Simulation summary

When W substituting for Ti (W_Ti) in ilmenite NiTiO3 (1 out of 8) is calculated with sX-LDA (remark: not the ground state; doubtful), the calculated widest gap in the density of states around EF is 3.581 eV, the calculated energy separation between the highest filled and lowest empty states is 0.875 eV, the total spin magnetic moment of the cell is 14 Bohr magnetons and the largest single-site spin moment (m_max) is 1.808 Bohr magnetons.
When Sn substituting for Al (site 6 of 6) in Al2PSb (Cm) (1 in 18) is calculated with HSE06, the calculated widest gap in the density of states around EF is 1.232 eV and the calculated energy separation between the highest filled and lowest empty states is 0.000 eV.
We ran HSE06 on a neutral native B interstitial (B_i) in RbMgBO3 (P213) (cell size N_atoms = 24) and found that its calculated widest gap in the density of states around EF is 3.845 eV, its calculated energy separation between the highest filled and lowest empty states is 1.851 eV, its total spin magnetic moment of the cell is 1 Bohr magnetons and its largest single-site spin moment (m_max) is 0.076 Bohr magnetons.
We ran DD-RSH-CAM on Si substituting for C (Si_C) in TlBC4N4 (C2/c) (1 out of 16) and found that its calculated widest gap in the density of states around EF is 4.812 eV and its calculated energy separation between the highest filled and lowest empty states is 4.812 eV.
When a neutral Al-on-Sb antisite (Al_Sb) (next to 1 Al and 3 Ga) in Ga4Al3Sb7 (R3) (cell size N_atoms = 28) is calculated with GAM, the calculated widest gap in the density of states around EF is 0.517 eV and the calculated energy separation between the highest filled and lowest empty states is 0.000 eV.
When a neutral Al vacancy (V_Al) in Ga2AlN2P (Imm2) (cell size N_atoms = 30) is calculated with B3LYP, the calculated widest gap in the density of states around EF is 1.528 eV, the calculated energy separation between the highest filled and lowest empty states is 1.528 eV, the total spin magnetic moment of the cell is 1 Bohr magnetons and the largest single-site spin moment (m_max) is 0.284 Bohr magnetons.
When Rb2PtH6 (Fm-3m) is calculated with DD-RSH-CAM, the calculated widest gap in the density of states around EF is 6.646 eV and the calculated energy separation between the highest filled and lowest empty states is 6.646 eV.
When P substituting for Si (P_Si) (site 11 of 11) in Ge5Si11 (Cm) (1 out of 22) is calculated with HSE06, the calculated widest gap in the density of states around EF is 0.825 eV and the calculated energy separation between the highest filled and lowest empty states is 0.000 eV.